Q: What does r2SCAN+rVV10 give for CsAg2RuBr8 in P-1?
A: The density of states at the Fermi level is 0.35 per eV per atom.

Task: estimate the r²SCAN result for monoclinic NpTlO4 in C2/c.
Answer: nearest-neighbour bond length d(Np–O) 1.84 angstrom and nearest-neighbour bond length d(Tl–O) 2.68 angstrom

Task: estimate the r²SCAN result for triclinic Hf3La4O12 in P-1.
Answer: electron m* at 24° relative to [01−1] 0.87 mₑ, electron m* at 18° relative to [111] 1.1 mₑ and electron effective mass at 3° from the a axis 2.8 mₑ

Task: estimate the r²SCAN result for tetragonal ordered AuIn0.5Ga1.5 in P-4m2.
Answer: 5d orbital population per Au atom (occupied states) 9.5, mean energy of the filled gold 5d states measured from the Fermi level -5.61 eV, 5s orbital population per In atom (occupied states) 1.1, mean energy of the filled indium 5s states measured from the Fermi level -5.83 eV, 5p orbital population per In atom (occupied states) 2.0 and mean energy of the filled indium 5p states measured from the Fermi level -4.04 eV

Q: What does r²SCAN give for tetragonal AgSc2Si2 in P4/mbm?
A: The d_NN(Si–Si) is 2.34 angstrom, the nearest-neighbour bond length d(Ag–Si) is 2.64 angstrom and the nearest-neighbour bond length d(Sc–Si) is 2.77 angstrom.

Q: What does r2SCAN+rVV10 give for C32H30CoN2O10 in P-1?
A: The K/μ is 3.00, the longitudinal sound velocity v_L is 4.03 km s⁻¹, the transverse elastic wave velocity v_t is 1.94 km s⁻¹, the average acoustic velocity is 2.18 km s⁻¹, the characteristic Debye temperature Θ is 307 K and the amorphous limit of the lattice thermal conductivity is 0.99 W/(m·K).

Q: What does r²SCAN give for monoclinic ZnRh2 in Cm?
A: The real part of the relative permittivity at 633 nm is -16 and the imaginary part of the dielectric constant at a wavelength of 633 nm is 28.

Q: What does r²SCAN give for hexagonal Hf5Si3N in P6_3/mcm?
A: The lightness in the CIE L*a*b* color space is 74, the a* is 0.00, the CIELAB yellow-blue coordinate b* is 0.00 and the chroma (C*_ab) is 0.00.

Q: What does r2SCAN+U give for monoclinic Cu2Ba2SbO6 in C2/m?
A: The ρλ along the worst axis is 796 ×10⁻¹⁶ Ω m² and the spin polarisation of the current is -100 %.

Q: What does r²SCAN give for tetragonal Pt4PdLa2Si3 in P-4m2?
A: The mean interband ε″ (800–2500 nm) is 29.

Task: estimate the HSE result for monoclinic Ti2S3 in C2/c.
Answer: calculated VBM–CBM gap 0.5 eV

Q: What does r²SCAN give for tetragonal Zn8Cu4Mg in I4/m?
A: The dip position in the reflection spectrum is 740 nm and the dip reflectance is 61 %.